Simulation summary

compound & symmetry & case & theory & remark & result \\
\hline
BaCuZnIn & R3m & - & TM & - & density of states within about 0.2 eV of the Fermi level 0.730 states/eV per atom; mean Fermi velocity 4.148 10⁵ m/s \\
NiCu2Al3 & Cmmm & on the lattice of PtCu2Al3 & DFT-r2SCAN & - & electron-phonon coupling constant λ 0.382; electrons' mean free path at 300 K 16.36 nm \\
Zr2AuZn & P4/mmm & - & DFT-r2SCAN & - & formation energy -0.4 eV/atom \\
CrW3Sb8 & P422 & - & MACE-MPA-0 (machine-learned potential) & not the ground state & formation energy 0.3 eV/atom \\
Sr2Ca2SbBiO & I4mm & +1% [001] uniaxial strain & DFT-r2SCAN & doubtful & static dielectric constant 20 \\
CdZnGe & Cmcm & - & DFT-HSE06 & doubtful: it relaxed to a cell whose proportions differ from the given one's by over 8% & volume 21 Å³/atom \\
In2Ga3P2As3 & Imm2 & biaxially strained by +2% in the (001) plane, cell otherwise fixed & DFT-PBEsol & - & energy relative to the unstrained cell 8.543 meV/atom; mean in-plane stress, positive in tension 2.763 GPa \\
AlB2P2As & I-4m2 & (100) plane strained biaxially by -1.5% & PET-OMat-S (machine-learned potential) & - & energy relative to the unstrained cell 6.224 meV/atom; mean in-plane stress, positive in tension -4.352 GPa \\
CsK4CuO2Se & P4/mmm & - & LDA+U & doubtful & hole mass (harmonic mean over directions) 2.736 m_e \\
L12 Pt3Sn & - & - & DFT-r2SCAN & - & calculated band gap 0.0 eV \\
cadmium cyanamide (CdCN2) & R-3m & +0.75% [1-100] uniaxial strain & DFT-PBEsol & - & energy relative to the unstrained cell 0.153 meV/atom; uniaxial stress, positive in tension 0.596 GPa \\
MgCaTe2 & P4/mmm & - & DFT (LDA) & - & volume 28 Å³/atom \\
RhCu2Mg3 & P4/mmm & - & DFT-PBEsol & - & density of states within about 0.2 eV of the Fermi level 0.334 states/eV per atom; shear modulus (Hill average) 40.45 GPa; Young's modulus (Hill average) 105.3 GPa; elastic constant C11 117.8 GPa; elastic constant C12 79.15 GPa; elastic constant C13 76.44 GPa \\
Ga2NP & R3m & +2% uniaxial strain along [1-100] & DFT-PBEsol & - & lattice constant c 17.44 Å; density 4.879 g/cm³; mean distance to the nearest neighbour 2.064 Å; shortest distance from P to its first shell of neighbours 2.258 Å; longest distance from P to its first shell of neighbours 2.345 Å; mean transverse strain -0.526 % \\
Na3Ag3Sb2 & R-3m & +2% [0001] uniaxial strain & r2SCAN0 & - & calculated smallest direct gap 1.934 eV; energy relative to the unstrained cell 1.293 meV/atom; uniaxial stress, positive in tension 0.781 GPa \\
InAl5P4Sb2 & P3m1 & - & PET-MAD-S 1.6 (machine-learned potential) & - & volume 24 Å³/atom \\
ZrNbW4 & F-43m & - & DFT-r2SCAN & - & density of states within about 0.2 eV of the Fermi level 0.447 states/eV per atom; Drude plasma energy (mean over directions) 4.931 eV; resistivity times mean free path, ρλ (mean over directions) 13.14 10⁻¹⁶ Ω m² \\
Ti2AgCuAl2 & P-6m2 & - & DFT-PBEsol & - & resistivity times mean free path, ρλ (in the basal plane) 26.30 10⁻¹⁶ Ω m²; resistivity times mean free path, ρλ (along c) 4.721 10⁻¹⁶ Ω m²; Poisson's ratio (Hill average) 0.282; longitudinal speed of sound in a polycrystal 6.046 km/s; transverse speed of sound in a polycrystal 3.330 km/s; elastic Debye temperature 445.3 K \\
MoNiAl & P-6m2 & - & EAM (force field) & - & shear modulus (Hill average) 25.82 GPa; Young's modulus (Hill average) 71.20 GPa; elastic constant C11 125.4 GPa; elastic constant C12 84.37 GPa; elastic constant C13 62.33 GPa; elastic constant C33 226.5 GPa \\
Ga2AlAsSb2 & P3m1 & +1.5% [0001] uniaxial strain & DFT-r2SCAN & - & lattice constant a 4.232 Å; lattice constant c 10.56 Å; density 4.915 g/cm³; mean distance to the nearest neighbour 2.567 Å; shortest distance from Ga to its first shell of neighbours 2.474 Å; longest distance from Ga to its first shell of neighbours 2.684 Å \\
Ba2ZrSnO6 & Fm-3m & - & DFT-r2SCAN & - & Poisson's ratio (Hill average) 0.245; longitudinal speed of sound in a polycrystal 6.663 km/s; transverse speed of sound in a polycrystal 3.870 km/s; elastic Debye temperature 524.4 K \\
Cd2Zn4SeS5 & P1 & under uniaxial strain of +3% in the [001] direction, other dimensions fixed & DFT-PBEsol & - & lowest optical phonon at the zone centre (negative if imaginary) 52.39 cm⁻¹; mean electronic relative permittivity 6.495; long-wavelength refractive index (mean over directions) 2.549 \\
Cu2ZrTe3 & C2/m & at a pressure of 6 GPa & MACE-MPA-0 (machine-learned potential) & - & volume 23 Å³/atom \\
PtIr & Pmmn & - & rMS-RPBEl & - & volume 14 Å³/atom \\